{"formula": "CuTaO₃", "sg": "C2/m", "case": "conduction electrons", "xc": "HSE06 + spin-orbit coupling", "S at carrier concentration 1e+18 cm⁻³ and T = 600 K [μV/K]": -772, "S at carrier concentration 1e+19 cm⁻³ and T = 600 K [μV/K]": -573, "S at carrier concentration 1e+20 cm⁻³ and T = 600 K [μV/K]": -374, "S at carrier concentration 1e+21 cm⁻³ and T = 600 K [μV/K]": -168}
{"formula": "MgZnSeS", "sg": "R3m", "case": "electrons", "xc": "HSE06 + spin-orbit coupling", "S at carrier concentration 1e+18 cm⁻³ and T = 600 K [μV/K]": -366, "S at carrier concentration 1e+19 cm⁻³ and T = 600 K [μV/K]": -180, "S at carrier concentration 1e+20 cm⁻³ and T = 600 K [μV/K]": -56}
{"formula": "Cu3VSeS3", "sg": "R3m", "case": "electrons", "xc": "r²SCAN + spin-orbit coupling", "remark": "The undoped crystal's own electrons and holes change the coefficient by 10 μV/K or more up to 10¹⁹ per cm³ at 900 K, and the second set's often at heavier doping and lower temperature too. Those values, of which some even have their sign reversed, hang on the gap, and on giving electrons and holes the same relaxation time. r2SCAN usually makes a gap too narrow. HSE06 gives these bands a gap of 1.88 eV", "S at carrier concentration 1e+18 cm⁻³ and T = 600 K [μV/K]": -772, "S at carrier concentration 1e+19 cm⁻³ and T = 600 K [μV/K]": -574, "S at carrier concentration 1e+20 cm⁻³ and T = 600 K [μV/K]": -377, "S at carrier concentration 1e+21 cm⁻³ and T = 600 K [μV/K]": -188}
{"formula": "CsNdO₂", "sg": "P6₃/mmc", "case": "hole-type charge carriers", "xc": "HSE06 hybrid DFT", "S at carrier concentration 1e+18 cm⁻³ and T = 600 K [μV/K]": 860, "S at carrier concentration 1e+19 cm⁻³ and T = 600 K [μV/K]": 662, "S at carrier concentration 1e+20 cm⁻³ and T = 600 K [μV/K]": 464, "S at carrier concentration 1e+21 cm⁻³ and T = 600 K [μV/K]": 273}
{"formula": "soluble anhydrite (CaSO₄)", "sg": "P6₄22", "case": "conduction electrons", "xc": "r²SCAN + spin-orbit coupling", "S at carrier concentration 1e+18 cm⁻³ and T = 600 K [μV/K]": -528, "S at carrier concentration 1e+19 cm⁻³ and T = 600 K [μV/K]": -332, "S at carrier concentration 1e+20 cm⁻³ and T = 600 K [μV/K]": -150, "S at carrier concentration 1e+21 cm⁻³ and T = 600 K [μV/K]": -42}
{"formula": "chalcopyrite AgInSe₂", "case": "conduction electrons", "xc": "r²SCAN + spin-orbit coupling", "remark": "The undoped crystal's own electrons and holes change the coefficient by 10 μV/K or more up to 10¹⁸ per cm³ at 600 K and up to 10¹⁸ at 900 K, and the second set's often at heavier doping and lower temperature too. Those values hang on the gap, and on giving electrons and holes the same relaxation time. r2SCAN usually makes a gap too narrow. HSE06 gives these bands a gap of 0.90 eV", "S at carrier concentration 1e+18 cm⁻³ and T = 600 K [μV/K]": -246, "S at carrier concentration 1e+19 cm⁻³ and T = 600 K [μV/K]": -107}
{"formula": "Sc₂Rh₅SiB₂", "sg": "P4/mbm", "case": "conduction electrons", "xc": "r²SCAN + spin-orbit coupling", "remark": "The undoped crystal's own electrons and holes change the coefficient by 10 μV/K or more up to 10²¹ per cm³ at 300 K, up to 10²¹ at 600 K and up to 10²¹ at 900 K, and the second set's often at heavier doping and lower temperature too. Those values hang on the overlap, and on giving electrons and holes the same relaxation time. r2SCAN can close a real gap. HSE06 gives these bands no gap", "S at carrier concentration 1e+18 cm⁻³ and T = 600 K [μV/K]": -22, "S at carrier concentration 1e+19 cm⁻³ and T = 600 K [μV/K]": -22, "S at carrier concentration 1e+20 cm⁻³ and T = 600 K [μV/K]": -21, "S at carrier concentration 1e+21 cm⁻³ and T = 600 K [μV/K]": -17}
{"formula": "AgPtAsS₂", "sg": "Cmc2₁", "case": "hole-type charge carriers", "xc": "HSE06 + spin-orbit coupling", "S at carrier concentration 1e+18 cm⁻³ and T = 600 K [μV/K]": 515, "S at carrier concentration 1e+19 cm⁻³ and T = 600 K [μV/K]": 326, "S at carrier concentration 1e+20 cm⁻³ and T = 600 K [μV/K]": 148, "S at carrier concentration 1e+21 cm⁻³ and T = 600 K [μV/K]": 70}